Q: What does DFT-PBEsol give for InSbPAs (Pmm2) (+1.5% biaxial strain in the (010) plane)?
A: The d$_{max}$ from P to its first coordination shell is 3.122 Å and the ε$_⊥$ (normal to the (010) plane) is -0.732 %.

Q: What does DFT-PBEsol give for RuIrGeSi (P21)?
A: The density of states N(E) averaged over approximately E$_F$ ± 0.2 eV is 0.723 states/eV per atom.

Q: What does PET-OMat-S (machine-learned potential) give for In$_2$CN (R$\bar{3}$m, no. 166)?
A: The average volume per atom is 13.6 Å³ per atom.

Task: estimate the DFT-PBE result for Zn$_4$Mg$_2$S$_5$Se (P3m1, no. 156).
Answer: hole effective mass (harmonic mean over directions) 0.652 m0